DFT results

crystal; space group; functional; result
monoclinic Ti5O2; C2/c; r2SCAN; shortest Ti–O bond length 2.06 Å
MoO3-II; -; r2SCAN+rVV10; shortest Mo–O bond length 1.67 Å
trigonal CrSeS; P-3m1; r2SCAN+rVV10; "shortest Cr–S bond length 2.32 Å; shortest Cr–Se bond length 2.46 Å"
rhombohedral IrO3; R-3c; r2SCAN; shortest Ir–O bond length 1.90 Å
CrVS4; C2; r2SCAN+rVV10; "shortest V–S bond length 2.21 Å; shortest Cr–S bond length 2.35 Å"
NiCoS4; C2/m; r2SCAN+rVV10; "shortest Co–S bond length 2.22 Å; shortest Ni–S bond length 2.25 Å"
cubic ordered Cd0.75Zn0.25Te; P-43m; r2SCAN+rVV10; "shortest Zn–Te bond length 2.66 Å; shortest Cd–Te bond length 2.82 Å"
monoclinic BaFeTeO6; C2; r2SCAN; "shortest Fe–O bond length 1.86 Å; shortest Te–O bond length 1.89 Å; shortest Ba–O bond length 2.69 Å"